First-principles data

We ran DFT-r2SCAN on Mg2BiS (#166) and found that its nearest-neighbour bond length d(Mg–S) is 2.64 angstrom and its nearest-neighbour bond length d(Mg–Bi) is 3.03 angstrom.
We ran DFT-r2SCAN on TiIrAl (#189) and found that its nearest-neighbour bond length d(Ir–Al) is 2.54 angstrom and its nearest-neighbour bond length d(Ti–Ir) is 2.70 angstrom.
When BaAg2 (#141) is calculated with DFT-r2SCAN, the NN Ag–Ag separation is 2.75 angstrom and the nearest-neighbour bond length d(Ba–Ag) is 3.54 angstrom.
When La4AgGaO (#63) is calculated with DFT-r2SCAN, the nearest-neighbour bond length d(La–O) is 2.51 angstrom, the nearest-neighbour bond length d(La–Ag) is 2.88 angstrom and the nearest-neighbour bond length d(La–Ga) is 2.98 angstrom.
When CaIr2Al2 (#127) is calculated with DFT-r2SCAN, the nearest-neighbour bond length d(Ir–Al) is 2.62 angstrom and the nearest-neighbour bond length d(Ca–Ir) is 2.85 angstrom.
When Rb4NaNp3S8 (#166) is calculated with r²SCAN+rVV10, the nearest-neighbour bond length d(Np–S) is 2.74 angstrom, the nearest-neighbour bond length d(Na–S) is 2.90 angstrom and the nearest-neighbour bond length d(Rb–S) is 3.24 angstrom.
When LaTe2O5Br (I4/mmm) is calculated with r²SCAN+rVV10, the nearest-neighbour bond length d(Te–O) is 1.93 angstrom, the nearest-neighbour bond length d(La–O) is 2.62 angstrom and the nearest-neighbour bond length d(Te–Br) is 3.34 angstrom.
We ran DFT-r2SCAN on IrCu2Zn6 (#164) and found that its NN Zn–Zn separation is 2.48 angstrom, its nearest-neighbour bond length d(Cu–Zn) is 2.51 angstrom and its nearest-neighbour bond length d(Ir–Zn) is 2.58 angstrom.
We ran DFT-r2SCAN on ScPd4Ag3 (#139) and found that its nearest-neighbour bond length d(Pd–Ag) is 2.77 angstrom and its nearest-neighbour bond length d(Sc–Pd) is 2.77 angstrom.
We ran DFT-r2SCAN on DyAu2In (Fm-3m) and found that its nearest-neighbour bond length d(Au–In) is 3.00 angstrom and its nearest-neighbour bond length d(Dy–Au) is 3.00 angstrom.
When Cs2Sr2NpO6 (#12) is calculated with r²SCAN+U, the nearest-neighbour bond length d(Np–O) is 2.09 angstrom, the nearest-neighbour bond length d(Sr–O) is 2.51 angstrom and the nearest-neighbour bond length d(Cs–O) is 3.03 angstrom.
When NpHfS4 (#12) is calculated with r²SCAN+rVV10, the nearest-neighbour bond length d(Hf–S) is 2.53 angstrom and the nearest-neighbour bond length d(Np–S) is 2.69 angstrom.